Calculated properties

We ran r2SCAN on FeAlSi (P4/nmm, No. 129) and found that its formation energy is -0.17 eV per atom.